Computed values

[r2SCAN] MgPt2Ni (Cmmm): maximum distance from Mg to its first-shell neighbors = 2.821 Å
[r2SCAN] Mg3V2O8 (Cmce): maximum distance from Mg to its first-shell neighbors = 2.144 Å